{"compound": "BaInIrO6", "space_group": "P312", "method": "HSE", "sizes of the largest moments within atomic spheres (Ir) [μB]": 0.74, "sizes of the largest moments within atomic spheres (O) [μB]": 0.23}
{"compound": "Zr3Bi2Sb", "space_group": "Cmcm", "method": "r2SCAN+rVV10", "mean interband ε2 from 800 to 2500 nm": 27}